First-principles data

DFT-LDA gives Al2AsSb [P-4m2, No. 115] a bulk modulus K of 64 GPa.